[rev-vdW-DF2] SiH2Cl on Si-terminated Mo3Si(110) with 3.7 preadsorbed N(CH3)2 per nm², surface cell area 1.35 nm² (remark: the layer rearranges into a higher form than its reference, and a lower one may exist; the search may have missed a lower arrangement of the layer): nearest surface Mo distance from adsorbate Si = 2.49 angstrom, minimum Si-Si bond length between adsorbate and surface = 2.70 angstrom, nearest surface Mo distance from adsorbate H = 1.86 angstrom, max. Si-H bond length (adsorbate) = 1.68 angstrom, intra-adsorbate Si–Cl bond length = 2.17 angstrom